DD-RSH-CAM run on rutile (TiO2), indium incorporated on the titanium sublattice finished: off-centre displacement of the In atom at charge +1 = 0.14 Å